Computed values

1. Si(100)-2×1 with the dangling bond of every dimer atom saturated by one H, etch step (*O)(*Si)(*SiH)SiF + HF(g) → (*Si)(*SiH)SiF2···*OH (HF adding across the Si-O back bond; O inserted in one of its back bonds), cell area 1.18 nm²: transition-state theory on r²SCAN+rVV10 (remark: this method missed its lab check on barriers) log₁₀[r(1 Torr, 25 °C)/s⁻¹] for reaction from the gas phase (r per free site) -8.8, log₁₀[r(1 Torr, 250 °C)/s⁻¹] for reaction from the gas phase (r per free site) -3.9, log₁₀[r(1 Torr, 600 °C)/s⁻¹] for reaction from the gas phase (r per free site) -1.2, log10 of the rate constant in s⁻¹ for reaction from the adsorbed state at 25 °C -5.7, log10 of the rate constant in s⁻¹ for reaction from the adsorbed state at 250 °C 1.8, log10 of the rate constant in s⁻¹ for reaction from the adsorbed state at 600 °C 5.8
2. amorphous SiO2 with 4.1 OH per nm², etch step (*O)2Si(OH)2 + HF(g) → (*O)2SiF(OH) + H2O(g) (HF replacing OH, with a neighbouring group of the surface as the proton's relay), at a site where one Si atom starts bonded to O at 1.60, O at 1.63, O at 1.64, O at 1.64 Å, 1.45 nm² cell: transition-state theory on rev-vdW-DF2//r²SCAN+rVV10 (remark: r2SCAN+rVV10 missed its lab check on barriers; one patch of a glass that a learned potential made; one site of one small amorphous model; the surface is metastable, as it has a lower form) log10 of the rate of passing over the activation barrier in s⁻¹ per available site, gas reactant at 1 Torr, 250 °C 0.8, log10 of the rate of passing over the activation barrier in s⁻¹ per available site, gas reactant at 1 Torr, 600 °C 1.1, log10 of the rate constant (s⁻¹) from the adsorbed state at 25 °C -1.9, log10 of the rate constant (s⁻¹) from the adsorbed state at 250 °C 3.7, log10 of the rate constant (s⁻¹) from the adsorbed state at 600 °C 6.6
3. Si0.5Ge0.5(100)-(2×1), with one H on each dimer atom, etch step (*Ge)2Ge(OH)2 + H2O(g) → (*Ge)Ge(OH)3 + *GeH (H2O breaking the Ge-Ge back bond; once the site has reacted with 1 H2O), 1.22 nm² cell: transition-state theory on ωB97M-V//r²SCAN+rVV10 (remark: r2SCAN+rVV10 missed its lab check on barriers; one random arrangement of the alloy) log10 of the rate of passing over the activation barrier in s⁻¹ per available site, gas reactant at 1 Torr, 25 °C -17.2, log10 of the rate of passing over the activation barrier in s⁻¹ per available site, gas reactant at 1 Torr, 250 °C -8.7, log10 of the rate of passing over the activation barrier in s⁻¹ per available site, gas reactant at 1 Torr, 600 °C -4.1, log10 of the rate constant (s⁻¹) from the adsorbed state at 25 °C -13.3, log10 of the rate constant (s⁻¹) from the adsorbed state at 250 °C -2.1, log10 of the rate constant (s⁻¹) from the adsorbed state at 600 °C 4.0
4. H-covered Ge(111) with one adatom bound to each topmost Ge, etch step (*Ge)2GeF2 + HF(g) → (*Ge)GeF3 + *GeH (HF breaking the Ge-Ge back bond; once the site has reacted with 1 HF), cell area 1.25 nm²: transition-state theory on HSE06-D3(BJ)//r²SCAN+rVV10 (remark: r2SCAN+rVV10 missed its lab check on barriers) log₁₀[r(1 Torr, 25 °C)/s⁻¹] for reaction from the gas phase (r per free site) -20.3, log₁₀[r(1 Torr, 250 °C)/s⁻¹] for reaction from the gas phase (r per free site) -10.4, log₁₀[r(1 Torr, 600 °C)/s⁻¹] for reaction from the gas phase (r per free site) -5.0, log10 of the rate constant in s⁻¹ for reaction from the adsorbed state at 25 °C -16.3, log10 of the rate constant in s⁻¹ for reaction from the adsorbed state at 250 °C -4.1, log10 of the rate constant in s⁻¹ for reaction from the adsorbed state at 600 °C 2.4